First-principles data

[DFT-r2SCAN] (Lu, Nb) co-doped monoclinic ZrO2 (P21/c) with 12.5% Lu and 12.5% Nb on the cation sites, zero stress, one Zr24Lu4Nb4O64 special quasirandom structure (SQS) (remark: not checked against measurements): energy referenced to the polar Pca21 structure = -38.0 meV per formula unit
[harmonic transition-state theory on RPBE//rev-vdW-DF2] CH3CH(CH3)O* → CH3C(CH3)O* + H* on W(110): 200 °C forward rate constant, log10(k/s⁻¹) = 3.9, 300 °C forward rate constant, log10(k/s⁻¹) = 5.5, 400 °C forward rate constant, log10(k/s⁻¹) = 6.6, base-10 logarithm of the per-site reverse rate constant in s⁻¹ at 300 °C and unit coverages = 4.8
[DFT-r2SCAN] β-gallium oxide, Te substitutional on O (Te_O), oxygen site having 3 gallium neighbours, mean distance 1.91 Å, excess of spin-up over spin-down worth 1 μB at charge +3 and 0 μB at charge +2 (remark: one charge is never the lowest (negative U); such barriers missed their lab check, and real ones can be far lower): classical activation energy for electron capture at charge +3, from the CC diagram = 0.45 eV, Marcus-theory energy barrier to electron capture, initial charge +3 = 0.39 eV
[binary-encounter-Bethe (BEB) theory on Hartree-Fock orbitals with an ωB97M-V threshold] gaseous YH(NHMe)2, name: hydridobis(methylamido)yttrium (remark: not checked against measurements; Hartree-Fock's electronic state may differ from DFT's): total electron-impact ionization cross section at 10 eV = 0.488 Å², total electron-impact ionization cross section at 12 eV = 1.58 Å², total electron-impact ionization cross section at 15 eV = 3.44 Å², total electron-impact ionization cross section at 20 eV = 6.87 Å², total electron-impact ionization cross section at 30 eV = 11.4 Å², total electron-impact ionization cross section at 50 eV = 15.1 Å²
[r2SCAN+rVV10] low-cristobalite SiO2(101) (NH2 coverage: 4.9 nm⁻²), band of the rock of NH2 bonded to Hf and Si (2 modes per cell) at the reacting site after the step N-H* + Hf(NEtMe)4 → N-Hf(NEtMe)3* + HNEtMe, supercell cross-section 1.6 nm² (remark: such values missed their lab check in r2SCAN+rVV10; one of several forms of this termination; the product may have lower forms; less sure, as it couples to atoms that were held): intensity-weighted mean harmonic frequency = 516 cm⁻¹, harmonic wavenumber with deuterium substituted for hydrogen = 446 cm⁻¹
[harmonic transition-state theory on optB88-vdW//rev-vdW-DF2] BH3* + Cl* → BH2* + HCl* on Mo(110) predosed to 5.3 Cl per nm², cell cross-section 1.12 nm^2 (remark: the same calculation in rev-vdW-DF2 missed its lab check on clean surfaces' barriers; the layer rearranges into a higher form than its reference, and a lower one may exist): base-10 logarithm of the per-site forward rate constant in s⁻¹ at 200 °C and unit coverages = -7.6, base-10 logarithm of the per-site forward rate constant in s⁻¹ at 300 °C and unit coverages = -3.7, base-10 logarithm of the per-site forward rate constant in s⁻¹ at 400 °C and unit coverages = -1.0
[r2SCAN+rVV10] Mg adatom on suspended graphene with a double vacancy in which 4 of the edge carbons are substituted by O (remark: not checked against measurements; the top is a crossing of two electronic states; may not be converged; leaving the opening costs more): barrier to cross the sheet from its landing position = 0.10 eV
[binary-encounter-Bethe (BEB) theory on Hartree-Fock orbitals with an ωB97M-V threshold] gaseous IrCp(CO)(OH2), name: aqua(carbonyl)(cyclopentadienyl)iridium (remark: not checked against measurements; Hartree-Fock's electronic state may differ from DFT's): Maxwellian electron-impact ionization rate coefficient at Te = 2 eV = 1.7e-15 m³/s, Maxwellian electron-impact ionization rate coefficient at Te = 3 eV = 8.4e-15 m³/s, Maxwellian electron-impact ionization rate coefficient at Te = 5 eV = 3.9e-14 m³/s, Maxwellian electron-impact ionization rate coefficient at Te = 10 eV = 1.7e-13 m³/s